Calculated properties

Q: What does r2SCAN give for an O vacancy holding one H (charge 0; as H on metal; the missing O was bonded to 2 In and 2 Zn; nearest metals In at 2.1 Å, Zn at 2.4 Å, In at 2.4 Å, Zn at 2.6 Å and Ga at 4.1 Å) in InGaZnO4 (amorphous, low density, 5.24 g/cm³) (remark: not checked against measurements; a learned potential made the glass; this form is never the stable one in HSE06)?
A: The rms width of the whole ESR spectrum from In, Ga and H hyperfine coupling is 553.7 mT, the rms EPR linewidth ΔB_rms (whole pattern, In, Ga and H hyperfine structure, top-contributing nucleus left out) is 90.1 mT and the spin participation ratio (as a fraction of a cell of about 170 atoms) is 0.040.